LAK ΔSCF on r2SCAN geometries run on amorphous InGaZnO4 (cooled at 3 K/ps), In atom (with a share of the trapped electrons; neighbours O at 2.06, 2.11, 2.14 and 2.25 Å; nearest metal Ga at 2.77 Å; 1.98 Å from the defect) at an O vacancy (charge 0; the missing O was bonded to 2 In, 1 Ga and 1 Zn; nearest metals Ga at 1.5 Å, Zn at 1.8 Å, In at 2.0 Å, In at 2.5 Å and Zn at 3.3 Å) (remark: not checked against measurements; a learned potential made the glass) finished: In 3d core-level shift (CLS) from the mean In binding energy in the pristine film = -0.20 eV